DFT results

Task: estimate the r²SCAN result for Sc2BaTe4O12 (P-1) (under uniaxial strain of -3.6% in the [100] direction, other dimensions fixed).
Answer: computed Eg^dir 3.949 eV

Q: What does HISS give for BiSc2LiO6 (R3) ((0001) in-plane biaxial strain of -1.5%)?
A: The computed Eg^dir is 4.897 eV and the directionally averaged hole effective mass (harmonic mean) is 1.796 mₑ.